First-principles data

Crystal & Space group & Functional & Remark & Total magnetic moment per atom [μB per atom] \\
\hline
MoSi2-type OsAl2 & - & DFT-r2SCAN & - & 0.00 \\
Sr3Al2P4 & C2/c & DFT-r2SCAN & - & 0.00 \\
SbAsTe3 & C2/m, monoclinic & r2SCAN+rVV10 & - & 0.00 \\
InBr2 (indium(II) bromide) & Pnna, orthorhombic & r2SCANh & - & 0.00 \\
MgPd6Tl & I4mm, tetragonal & DFT-r2SCAN & - & 0.00 \\
Sr2InAl3 & Cm, monoclinic & DFT-r2SCAN & - & 0.00 \\
Sc6Ni2Pd & Immm, orthorhombic & DFT-r2SCAN & - & 0.00 \\
CoTa2O6 & P42/mnm & r2SCAN+U & - & 0.00 \\
Ag2HgSiSe4 & I-42m, tetragonal & r2SCAN+rVV10 & - & 0.00 \\
HfFeCo4 & F-43m & DFT-r2SCAN & - & 1.46 \\
Cu2GeSeS2 & Imm2, orthorhombic & DFT-r2SCAN & - & 0.00 \\
Mn2ZnC & P63/mmc, hexagonal & DFT-r2SCAN & the magnetic order is undecided & 0.00 \\